Computed values

C₁₃H₁₃NO₂S (P2₁) | r2SCAN+rVV10 | magnitude of CQ(S) 26.3 MHz | frequency of the uppermost S NQR line 13.6 MHz